formula	symmetry	system	functional	remark	result
breakdown of Mo(CH₂CHCHCH₂)(CH₂CHCCH₂)* into Mo(CH₂CHCHCH₂)* and CH₂CHCCH₂* on an Mo(110) surface carrying a preadsorbed O layer of 8.0 atoms per nm²	-	A = 1.12 nm²	optB88-vdW//rev-vdW-DF2	this method puts whole depositions too far uphill; the layer rearranges into a higher form than its reference, and a lower one may exist	ΔE_rxn (species adsorbed separately) -0.09 eV
Ag₃Sn	Pmmn, orthorhombic	D0a with b < c < a, tensile loading in the [001] direction, remaining five stress components at zero	PBEsol	-	true stress σ at a tensile strain of 1% 0.69 GPa; true stress σ at a tensile strain of 2.5% 1.70 GPa; true stress σ at a tensile strain of 5% 3.04 GPa; true stress σ at a tensile strain of 7.5% 3.90 GPa; true stress σ at a tensile strain of 10% 4.70 GPa; true stress σ at a tensile strain of 11.2% 5.05 GPa
TiB₂	P6/mmm, hexagonal	Cᵢ, alternative low-energy configuration, C coordinated to 2 B and 3 Ti, 1.61 Å from the closest B site of the defect-free lattice	r2SCAN+rVV10 on rescaled r2SCAN geometries	not checked against measurements	relative energy above the r2SCAN lowest-energy site, where C has 2 B nearest neighbors and host B atoms are relaxed off their lattice sites, no ZPE 0.09 eV
breakdown of SiH(CH₃)₃* into SiH(CH₃)₂* and CH₃* on an Ru(0001) surface carrying a preadsorbed F layer of 11.8 atoms per nm²	-	A = 1.02 nm²	harmonic transition-state theory on rev-vdW-DF2	this method missed its lab check on clean surfaces' barriers; only an estimate, as no saddle converged; may be too fast, as any rise to the separated fragments isn't counted	base-10 logarithm of the forward reaction rate constant in s⁻¹ at 200 °C -8.6; base-10 logarithm of the forward reaction rate constant in s⁻¹ at 300 °C -5.1; base-10 logarithm of the forward reaction rate constant in s⁻¹ at 400 °C -2.7; common logarithm of the reaction probability per surface collision from the gas phase at 300 °C, layer blocking not included -14.9
ZrSiO4	I41/amd	interstitial Mo, in the lowest form on its migration path	r2SCAN	not checked against measurements	relaxation volume ΔV_rel of the +2 charge state, Fermi energy at the valence band edge 13.1 Å³; relaxation volume ΔV_rel of the +2 charge state, Fermi energy at the conduction band edge 21.9 Å³
α-cristobalite SiO2(101) with 4.9 single silanols per nm²	-	band of the bend of OH bonded to Hf and Si (mixed with the Si-O stretch of OH bonded to Si; one mode per cell) at the reacting site after the step O-Hf(OMe)3* → O-HfH(OMe)2* + H2C=O (earlier: Hf(OMe)4 monomer binds at O-H and loses OMe as MeOH), 1.6 nm² cell	r2SCAN+rVV10	such values missed their lab check in r2SCAN+rVV10; the product may have lower forms	harmonic wavenumber 986 cm⁻¹
CH3CH2CH adsorbed on Al/Cu-terminated η2-CuAl(001) (axes b < c < a)	-	-	rev-vdW-DF2	-	Bader charge on the adsorbate (net) -1.30 e; ΔΦ upon adsorption (1 adsorbate per 1.23 nm²) 0.08 eV; wavenumber of the stiffest harmonic adsorbate mode 2997 cm⁻¹
amorphous In₂O₃	-	O atom (bonded to 4 In; 3.95 Å from the defect) at interstitial H (charge +1; as a hydroxyl; nearest metals In at 2.4 Å, In at 2.7 Å, In at 2.8 Å, In at 2.9 Å and In at 3.7 Å)	HSE06 on r2SCAN geometries	such values missed their lab check; a learned potential made the glass	C_Q (e²qQ/h) of ¹⁷O 3.00 MHz
reaction Si₃H₈* → SiH₃SiHSiH₃* + H* on Si-terminated CoSi₂(111) precovered with 3.4 acac per nm²	-	1.49 nm² cell, acac: acetylacetonate	rev-vdW-DF2	this method missed its lab check on clean surfaces' barriers; the layer has a lower arrangement that the search missed; the barrier may be too high, as the path starts above the reactants' lowest state; the surface itself rearranges; the layer rearranges into a higher form than its reference, and a lower one may exist; the barrier may be too low, as DFT didn't follow the whole path	energy barrier for the surface reaction from the adsorbed initial state 0.93 eV; energy of the activated complex relative to the reactant in the gas phase 0.58 eV
amorphous oxide with a metal composition of In:Ga:Zn = 3:1:1	-	nearest metal to an H on metal at an O vacancy holding two H (charge 0)	LAK on r2SCAN geometries	such values missed their lab check, which had only other elements; a learned potential made the glass; some sites aren't minima in HSE06	unsigned ¹¹⁵In QCC (C_Q), avg. of 6 In sites 247 MHz; lowest absolute value of C_Q(¹¹⁵In) across 6 sites occupied by indium 124 MHz; maximum magnitude of the ¹¹⁵In quadrupolar coupling constant C_Q over 6 In sites 363 MHz; 1σ spread in the magnitude of C_Q(¹¹⁵In) across 6 In sites 95 MHz
a bilayer of α-In2Se3-type Al2Te3 (fourfold side down) on α-In2Se3-type Al2Te3 (fourfold side up) in AcBbA BcCaB stacking	-	sites lettered from the bottom, anions in capitals	HSE06-D3(BJ) on r2SCAN+rVV10 geometries	not checked against measurements	potential step ΔV (upper minus lower vacuum) -13.6 mV
gaseous ZrCl4(PMe3)	-	name: tetrachloro(trimethylphosphine)zirconium	G0W0@ωB97X-D3(BJ)//ωB97X-D3(BJ)	not checked against measurements	binding energy of occupied level 1, counted from the highest, with levels of like energy grouped 9.7 eV; binding energy of occupied level 2, counted from the highest, with levels of like energy grouped 11.0 eV; binding energy of occupied level 3, counted from the highest, with levels of like energy grouped 11.5 eV; binding energy of occupied level 4, counted from the highest, with levels of like energy grouped 12.0 eV; binding energy of occupied level 5, counted from the highest, with levels of like energy grouped 12.3 eV; binding energy of occupied level 6, counted from the highest, with levels of like energy grouped 12.6 eV
C on Ga's site with added H near the interface of Si3N4 on the polar faces of GaN	-	interface 1 (Si₃N₄ on Ga-polar GaN(0001)), 0.5 Å into the GaN	HSE06	one site in one model; a metastable level; includes a wider rearrangement of the stack; this method missed its lab check	ε(+2/+1) − E_VBM, GaN 2.38 eV; ε(+1/0) − E_VBM, GaN 2.18 eV
an extra Bi atom in hydrogenated amorphous silicon nitride (SiN:H) with 20% H	-	Fermi level at mid-gap	HSE06 on r2SCAN geometries	not checked against measurements; the glass is a bond-switching model; no lower charge was tried	preferred charge state 0.00 e
GaAs	-	N_As–V_Ga, charge -3, C3v symmetry, local vibrational mode: the 2nd highest of 2	r2SCAN	-	harmonic wavenumber 307 cm⁻¹; harmonic vibrational frequency (64-site supercell, single k-point) 307 cm⁻¹; harmonic LVM frequency (defect nitrogen as ¹⁵N instead of ¹⁴N) 303 cm⁻¹
rutile GeO₂	P4₂/mnm, tetragonal	Ta_Ge, lowest-energy configuration for each charge state	HSE06	the supercell may bias an open shell's anisotropy; a charge isn't stable at this strain; not checked against measurements	defect level E(+1/0) − E_v, (001) biaxial strain of +2% 3.757 eV
reaction Ir(C2H4)2(acac)* → Ir(C2H4)(acac)* + C2H4* on Ir(111) precovered with 5.6 NH per nm²	-	1.61 nm² cell, acac: acetylacetonate	RPBE//rev-vdW-DF2	the layer has a lower arrangement that the search missed; the layer rearranges into a higher form than its reference, and a lower one may exist; the search may have missed a lower arrangement of the layer; any barrier to entering the layer is left out	energy of the activated complex relative to the reactant in the gas phase 2.65 eV
gaseous YCl2(NEt2)⁺	-	doublet, cation of: dichloro(diethylamido)yttrium	ωB97X-D3(BJ)	-	yttrium–chlorine distance (centre to ligand) 2.397 Å; yttrium–nitrogen distance 2.328 Å; angle Cl-Y-Cl 128 degrees; smallest angle between Y–Cl and Y–N bonds at the same Y atom 107 degrees; θ_max(Cl–Y–N) 110 degrees
amorphous GaZnO_x (Ga/Zn = 2/1)	-	O atom (bonded to 2 Ga and 1 Zn; 2.65 Å from the defect) at an O vacancy with one H 4.1 Å away (charge -1; as H on metal; the missing O was bonded to 2 Ga and 1 Zn; the metals nearest to the vacant site are Zn at 1.3 Å, Ga at 1.4 Å, Ga at 2.5 Å, Ga at 3.3 Å and Ga at 3.7 Å)	HSE06 on r2SCAN geometries	such values missed their lab check; a learned potential made the glass; metals trap two of the electrons; includes a lasting rearrangement of the glass	C_Q (e²qQ/h) of ¹⁷O 5.43 MHz
monoclinic Ga₂O₃	-	Ca_Ga–Cl_O, charge +2, spin 1, on the Ga site with 4 O at a mean 1.84 Å and the O site with 3 Ga at a mean 1.91 Å, about C1 symmetry, nucleus: Ga with 6 O at 1.90 to 2.20 Å, 2.0 Å from the atom with the most spin	r2SCAN on HSE06 geometries	the isotropic part lacks core polarization; in a test radical the isotropic part was over 25% off the all-electron value	⁶⁹Ga isotropic hyperfine coupling -26.2 MHz; b(⁶⁹Ga) (axial hf term, A∥ = a + 2b) -0.40 MHz
cassiterite (SnO₂)	-	C_O, spin magnetic moments of 1 and 0 μB in charge states +5 and +4, respectively, metastable in charge state +4	r2SCAN	it has rearranged away from the named sites; one charge is never the lowest (negative U); the same atoms are lower as another defect; an unsure charge correction; this method missed its lab check	transition level (5+/4+) above E_v 0.36 eV; transition level (5+/4+) below E_c 1.41 eV
α-Ga2O3 (R-3c) with H on 2.08% of the O sites (1.3×10²¹ cm⁻³)	-	periodic array of neutral dopants, at the undoped r2SCAN lattice, no spin-orbit coupling	r2SCAN	not checked against measurements	spectral weight of the unfolded band at the Fermi surface 63 %; H contribution to the band at the Fermi level 0.7 %; fraction of the band on the replaced host atom prior to doping, at the Fermi surface 1.0 %
β-Si3N4(0001) with 6.0 OH and 6.0 NH per nm²	-	Cl atom (bonded to B; one of 2 alike) of intact adsorbed BCl3, coverage 0.67 per nm²	r2SCAN on r2SCAN+rVV10 geometries	the surface is metastable, as it has a lower form; a bond of the surface opens	Bader atomic charge q(Cl) in the electronic ground state -0.72 e; q_Bader(Cl) with the core hole (hole charge included) 0.04 e; Bader electron gain ΔN of the adsorbate in response to core ionization (overestimates the transferred charge) 0.12; range (max − min) of Cl 2p3/2 shifts over like atoms in the initial-state approximation 0.16 eV
TiSi₂	Cmcm, orthorhombic	migration of the N interstitial, ∥ [001] (fastest axis), P_N₂ = 1 bar, hypothetical dilute solid solution with no compound formed	r2SCAN + harmonic transition-state theory	not checked against measurements; an unconverged hop may be higher	common logarithm of the permeability coefficient in atoms per metre per second at 100 °C -12.3; common logarithm of the permeability coefficient in atoms per metre per second at 400 °C 1.2; common logarithm of the permeability coefficient in atoms per metre per second at 800 °C 7.5